Calculated properties

reduced-density amorphous InGaZnO4 (ρ = 5.53 g cm⁻³), O atom (neighbours Zn at 2.04 Å (which has 5 O), Zn at 2.06 Å (4 O), In at 2.07 Å (5 O), In at 2.10 Å (5 O)), non-defective cell, melt-quench realization 3, spectrum broadened by 1 eV, photon energies calibrated using the experimental ZnO peak | LAK with a full core hole on r2SCAN geometries (remark: such values missed their lab check; a learned potential made the glass) | onset energy of the oxygen K-edge NEXAFS spectrum at the 0.25 Mb level 531.70 eV | O K-edge XAS intensity-weighted average energy (IWAE, 528–548 eV) 538.25 eV | energy position of peak 1 of 4 in the O K-edge X-ray absorption near-edge structure 533.4 eV | O K-edge NEXAFS peak energy (2nd peak out of 4) 535.0 eV | O K-edge XAS peak energy E_peak (3rd of 4) 537.4 eV | energy position of peak 4 of 4 in the O K-edge X-ray absorption near-edge structure 544.9 eV